First-principles data

Calculations on Al2RuTi (space group Fm-3m, No. 225) with WC yield a net moment of 0.11 μB per atom.
With r2SCAN+D3(BJ)-ATM, we obtain for wurtzite-derived BeSiN2 (P = 10 GPa) a mean electronic relative permittivity of 4.246 and a long-wavelength refractive index (mean over directions) of 2.061.
Calculations on AgMgS2O6 (space group C2/m, No. 12) with DFT (r2SCAN) yield an energy of formation of -1.44 eV per atom.
Calculations on NbAg2LiS4 (space group P-42m, No. 111) with DFT-PBEsol yield a volume of 26.3 Å³ per atom.
Calculations on Mg2SiGeP4 (space group I-4, No. 82) with SG4 yield an energy of formation of -0.31 eV per atom.
With DFT (r2SCAN), we obtain for YPd2Sn (space group Fm-3m) (at 2.5 GPa) (remark: without LO-TO splitting) a top optical phonon of 177 cm⁻¹.
With DFT (r2SCAN), we obtain for NiCoLiGe (space group F-43m, No. 216) a density of 7.572 g/cm³, a mean distance to the nearest neighbour of 2.413 Å, a mean distance from Co to its 8 nearest neighbours of 2.413 Å and a mean distance from Ni to its 8 nearest neighbours of 2.413 Å.
Calculations on PbSrO3 (space group R-3, No. 148) (at the lattice parameters of BaPbO3) with DFT (r2SCAN) (remark: without LO-TO splitting) yield a top optical phonon of 488 cm⁻¹.